{"formula": "HfO6Sn2Ti", "sg": "Fm-3m, cubic", "case": "on the lattice of Pb2HfTiO6", "xc": "r2SCAN+rVV10", "calculated E_gap [eV]": 2.13}
{"formula": "GaIn3Se4", "sg": "P3m1, trigonal", "case": "-1% biaxial strain in the (0001) plane", "xc": "HSE06@PBE", "calculated E_gap [eV]": 1.14}
{"formula": "MoSe2Te2W", "sg": "P3m1, trigonal", "case": "+2.25% biaxial strain in the (0001) plane", "xc": "rVV10", "calculated E_gap [eV]": 0.18}
{"formula": "potassium orthomolybdate (K2MoO4)", "sg": "Fd-3m, cubic", "xc": "HSE06@PBE", "calculated E_gap [eV]": 6.44}
{"formula": "CaY", "sg": "Pm-3m", "case": "-1% uniaxial strain along [110]", "xc": "vdW-DF-cx", "calculated E_gap [eV]": 0.00}
{"formula": "SbFeO3", "sg": "R3c", "case": "+1% biaxial strain in the (0001) plane", "xc": "hybrid DFT (HSE06)", "calculated E_gap [eV]": 3.12}
{"formula": "In2N3Y", "sg": "P-3m1, trigonal", "xc": "DFT (LDA)", "calculated E_gap [eV]": 1.12}
{"formula": "beta-tetraphosphorus pentasulfide", "xc": "hybrid DFT (HSE06)", "calculated E_gap [eV]": 3.25}
{"formula": "AsGaInP", "sg": "Pmm2, orthorhombic", "xc": "HSEsol", "calculated E_gap [eV]": 1.06}
{"formula": "Sr3HfTi2O9", "sg": "P4/mmm", "case": "+2% biaxial strain in the (001) plane", "xc": "rVV10", "calculated E_gap [eV]": 1.69}
{"formula": "Ag3Au3Sb2", "sg": "R3m, rhombohedral", "case": "at 16 GPa", "xc": "PBE+D3(BJ)", "calculated E_gap [eV]": 0.00}
{"formula": "TiV3O8", "sg": "Cm", "xc": "DFT (LDA)", "calculated E_gap [eV]": 0.00}
{"formula": "In4C3", "sg": "R-3m", "xc": "DFT (PBEsol)", "calculated E_gap [eV]": 0.00}
{"formula": "AlInSb2", "sg": "P-4m2, tetragonal", "case": "+1.6% uniaxial strain along [001]", "xc": "DFT (r2SCAN)", "calculated E_gap [eV]": 0.85}
{"formula": "LaScSi", "sg": "I4/mmm, tetragonal", "xc": "DFT (LDA)", "calculated E_gap [eV]": 0.00}
{"formula": "GeSi2", "sg": "Cm, monoclinic", "xc": "GFN1-xTB (tight binding)", "calculated E_gap [eV]": 0.36}